Simulation summary

Crystal; Method; Remark; Result
β-Al1.25Ga0.75O3/β-Al0.25Ga1.75O3 on β-Al1.25Ga0.75O3(001); a dielectric-dependent hybrid + SOC; this method failed a lab check: barrier for holes; valence band discontinuity ΔEv (positive if higher in β-Al1.25Ga0.75O3) -0.173 eV
LaSc0.5In0.5O3/LaInO3 heterojunction, strained to LaSc0.5In0.5O3 (001); a dielectric-dependent hybrid + SOC; -; "valence band discontinuity ΔEv (positive if higher in LaSc0.5In0.5O3) -0.072 eV; calculated energy gap of LaSc0.5In0.5O3 6.361 eV; calculated energy gap of LaInO3 4.839 eV"
KTa0.75Sb0.25O3/K0.5Ag0.5Ta0.75Sb0.25O3 on PrScO3(001); a dielectric-dependent hybrid + SOC; -; "valence band discontinuity ΔEv (positive if higher in KTa0.75Sb0.25O3) -0.196 eV; calculated energy gap of KTa0.75Sb0.25O3 3.997 eV; calculated energy gap of K0.5Ag0.5Ta0.75Sb0.25O3 3.812 eV"
LaYO3/PbZrO3 heterojunction, strained to BaSnO3 (001); a dielectric-dependent hybrid + SOC; -; "valence band discontinuity ΔEv (positive if higher in LaYO3) -0.787 eV; calculated energy gap of LaYO3 6.851 eV; calculated energy gap of PbZrO3 3.521 eV"
AgTaO3/La0.5Y0.5Al0.25In0.75O3 on GdScO3(001); a dielectric-dependent hybrid + SOC; -; "valence band discontinuity ΔEv (positive if higher in AgTaO3) 0.549 eV; calculated energy gap of AgTaO3 3.280 eV; calculated energy gap of La0.5Y0.5Al0.25In0.75O3 5.321 eV"
La0.5Y0.5Al0.75In0.25O3/YScO3 on La0.5Bi0.5Al0.5Sc0.5O3(001); a dielectric-dependent hybrid + SOC; -; "valence band discontinuity ΔEv (positive if higher in La0.5Y0.5Al0.75In0.25O3) -0.289 eV; calculated energy gap of La0.5Y0.5Al0.75In0.25O3 6.862 eV; calculated energy gap of YScO3 6.802 eV"
In0.125Ga0.875As0.75Sb0.25/MgS0.5625Te0.4375 on InP(110); HSE06 + SOC; -; "valence band discontinuity ΔEv (positive if higher in In0.125Ga0.875As0.75Sb0.25) 1.298 eV; calculated energy gap of In0.125Ga0.875As0.75Sb0.25 0.490 eV; calculated energy gap of MgS0.5625Te0.4375 2.817 eV"
In0.5Al0.5P/Ge heterojunction, strained to Ge (110); HSE06 + SOC; -; "valence band discontinuity ΔEv (positive if higher in In0.5Al0.5P) -1.332 eV; calculated energy gap of In0.5Al0.5P 2.166 eV; calculated energy gap of Ge 0.716 eV"
BiScO3/SrHf0.5Sn0.5O3 heterojunction, strained to Ba0.5Pb0.5SnO3 (001); a dielectric-dependent hybrid + SOC; -; "valence band discontinuity ΔEv (positive if higher in BiScO3) 1.271 eV; calculated energy gap of BiScO3 3.432 eV; calculated energy gap of SrHf0.5Sn0.5O3 6.609 eV"
InAs0.5625P0.4375/Cd0.5625Mg0.4375S0.0625Se0.9375 heterojunction, strained to InP (110); HSE06 + SOC; -; "valence band discontinuity ΔEv (positive if higher in InAs0.5625P0.4375) 1.089 eV; calculated energy gap of InAs0.5625P0.4375 0.791 eV; calculated energy gap of Cd0.5625Mg0.4375S0.0625Se0.9375 2.217 eV"
Cd0.125Mg0.875Se/InAs on InAs(110); HSE06 + SOC; -; "valence band discontinuity ΔEv (positive if higher in Cd0.125Mg0.875Se) -1.558 eV; calculated energy gap of Cd0.125Mg0.875Se 2.921 eV; calculated energy gap of InAs 0.300 eV"
InP/GaP0.3125Sb0.6875 on InP(001); HSE06 + SOC; -; "valence band discontinuity ΔEv (positive if higher in InP) -0.883 eV; calculated energy gap of InP 1.384 eV"